According to RPBE//rev-vdW-DF2, C$_{2}$H$_{2}$* on Al/Ir-terminated IrAl(110) (remark: the same calculation in rev-vdW-DF2 missed its lab check) has an energy of adsorption (negative = exothermic) of -2.08 eV and an E$_{f}$ (vs. CH$_{4}$(g), H$_{2}$(g)) of 2.46 eV.
At the HSE06 level, $\mathrm{Sn_{Te}}$ in α-As$_{2}$Te$_{3}$ (4i Wyckoff site, 3 As neighbours, mean distance 2.80 Å) (remark: a further charge may be stable; this method missed its lab check) shows a maximum stable charge state, q$_{max}$ of 0.00 e.
At the RPBE//rev-vdW-DF2 level, the Ir(CH$_{2}$CHCH$_{2}$)(CO)$_{3}$ + O → Ir(CH$_{2}$CHCH)(CO)$_{3}$ + OH reaction with all species adsorbed on Ir(211) (remark: the barrier may be far too high, as the path may not begin at the reactant's lowest pose; further bonds break past the saddle) shows an activation energy E$_{a}$ (reference: reactants adsorbed separately) of 2.20 eV.
According to LAK, Lu$_{2}$ReC$_{2}$ (space group Pnma) (geometry optimized at the r²SCAN level, axis convention b < a < c) has a ballistic conductance per unit area across the (001) plane of 0.239 ×10¹⁵ S/m², a ballistic conductance per unit area across the (100) plane of 0.310 ×10¹⁵ S/m², a ballistic conductance per unit area across the (010) plane of 0.319 ×10¹⁵ S/m², a ballistic conductance per unit area across the (110) plane of 0.333 ×10¹⁵ S/m², a ballistic conductance per unit area across the (101) plane of 0.280 ×10¹⁵ S/m² and a ballistic conductance per unit area across the (011) plane of 0.328 ×10¹⁵ S/m².
According to r²SCAN+rVV10, polar orthorhombic (Pca21) Hf0.5Zr0.5O2 with Lu on 6.25% of the cation sites and compensating vacancies on 1.56% of the O sites ((111) film at 0% biaxial strain, one quasi-random Hf15Zr15Lu2O63 cell, single domain, axis 1 the long one and 3 along the polarization as counted from fluorite) (remark: not checked against measurements) has a stiffness matrix element C11 of 379 GPa, a stiffness matrix element C22 of 391 GPa, a stiffness matrix element C33 of 387 GPa, a stiffness matrix element C23 of 130 GPa, a stiffness matrix element C13 of 117 GPa and a stiffness matrix element C12 of 152 GPa.
According to ωB97M(2)//PBE0-D3(BJ), the gas-phase reaction In(NH2)2(NMe2) → In(NH2)(NMe2) + NH2 (remark: not checked against measurements) has a BDE at 298 K of 305.5 kJ mol⁻¹.
At the ωB97M-V//ωB97X-D3(BJ) level, the gas-phase dissociation GeMe3(NSi2H6)⁺ → GeMe3⁺ + NSi2H6 (remark: not checked against measurements) shows a dissociation energy at 0 K of 1.96 eV.
According to r²SCAN + T-matrix and Boltzmann transport, $\mathrm{Ge_{Sb}}$ in AlSb (q = -1, defect density 1×10²⁰ cm⁻³, without phonon-carrier scattering) (remark: this method missed its lab check on dopants that give free carriers; the defect's scattering is probably a little low) has a loss of lattice thermal conductivity (LTC) at 300 K of 34 % and an additional thermal resistivity at 300 K of 8.1 m K/kW.
At the optB88-vdW//rev-vdW-DF2 level, SiHF* → SiF* + H* on the Si-terminated TaSi$_{2}$(10-12) surface (remark: not checked against measurements; the surface itself rearranges) shows a surface reaction energy ΔE, each adsorbate in its own cell of -0.07 eV.
According to ωB97M-V/SMD//B3LYP-D4, water-induced Si–O bond scission in aqueous Si(OH)$_{3}$-OSiH$_{3}$ (a molecular model of SiO$_{2}$) (no further explicit waters, etchant at 1 mol/L, associative path) (remark: this method missed its lab check) has a Gibbs free energy of the reactant complex relative to the separated reactants at 25 °C of 8.9 kJ mol⁻¹, a G(TS1) − G(separated reactants) for Si–O formation at 25 °C of 101.3 kJ mol⁻¹, a Gibbs energy of the addition intermediate at 25 °C measured from the isolated reactants of 96.8 kJ mol⁻¹, a ΔG(separated reactants → TS2) for Si–O bond cleavage with transfer of hydrogen at 25 °C of 143.0 kJ mol⁻¹ and a Gibbs free energy of the product complex relative to the separated reactants at 25 °C of 29.6 kJ mol⁻¹.
According to scalar-relativistic ωB97M-V, a single gas-phase pair of neutral C and Sb atoms (lowest-energy electronic solution found, vs. two non-interacting atoms) (remark: not checked against measurements) has an interaction energy at a separation of 1.8 Å of -3.049 eV.
According to r²SCAN+rVV10, a C atom (bonded to H and 2 C, and to 2 W of the surface; one of 2 alike) of intact adsorbed pyrrole on uncovered (110) face of tungsten (surface coverage 0.88 nm⁻²) has a C–H bond length of 1.08 Å, a minimum C–C bond length of 1.48 Å, a largest bonded C–C distance of 1.49 Å, a shortest C–W_surf bond distance of 2.38 Å, a largest C(adsorbate)–W(surface) bond distance of 2.45 Å and a height z (z = 0 at the top heavy atom of the adsorbate-free surface) of 2.1 Å.